Computed values

Calculations on Ca3P2 (Ia-3) with r2SCAN+rVV10 shifted to the HSE06 gap yield a refractive index extrapolated to infinite wavelength of 2.40, a high-frequency dielectric constant of 5.75, a refractive index at a wavelength of 589 nm of 2.69, a photon energy at which the direct absorption coefficient reaches 1 μm⁻¹ of 2.69 eV, a calculated absorption onset relative to the band gap of 0.10 eV and a photon energy at which the direct absorption coefficient reaches 10 μm⁻¹ of 2.90 eV.
Calculations on BaBr4Co (#141) with r2SCAN+U+rVV10 shifted to the HSE06 gap yield a refractive index extrapolated to infinite wavelength of 1.75, a high-frequency dielectric constant of 3.07, a refractive index at a wavelength of 589 nm of 1.79, a long-wavelength refractive-index anisotropy of 0.043, a double refraction for 589 nm light of 0.047 and an Abbe number Vd of 29.